First-principles data

ordered Zn2Sb0.5As0.5 [P4mm] was studied in PET-MAD-S 1.6 (machine-learned potential), where its lowest optical phonon at the zone centre (negative if imaginary) equals -50.70 cm⁻¹. ZrTaCN [P3m1] (-1.5% (0001) biaxial strain) was studied in DFT (PBE), where its density of states within about 0.2 eV of the Fermi level equals 0.235 states/eV per atom, its mean Fermi velocity equals 5.333 10⁵ m/s, its energy relative to the unstrained cell equals 10.48 meV/atom and its mean in-plane stress, positive in tension equals -9.482 GPa.